Si3CGe2 (P3m1), (11-20) facet, 9.1 Å thick layer | PET-MAD-S 1.6 (machine-learned potential) | surface energy 0.72 J/m²